Simulation summary

With PET-MAD-S 1.6+D3(BJ) (machine-learned potential), we obtain for K2S (potassium sulphide) in Fm-3m, #225 a lowest ω_opt(Γ) (< 0 if imaginary) of 130.2 cm^-1.
Calculations on ordered Ge0.375Si0.625 in Amm2, #38 with Tersoff (force field) (remark: without LO-TO splitting) yield a highest optical phonon frequency at Γ of 506 cm^-1.
With SevenNet-l3i5 (machine-learned potential), we obtain for Zr3Mo2VN6 in P3m1, #156 a stiffness matrix element C44 of 78.31 GPa.
With PET-OMat-S (machine-learned potential), we obtain for Ti2TaNi2Al11 in P4mm, #99 a heat of formation of -0.3 eV/atom.